LiCrTiO4 [Imma], +0.8% biaxial strain in the (010) plane by DFT-LDA -> net magnetization 0.00 μB per atom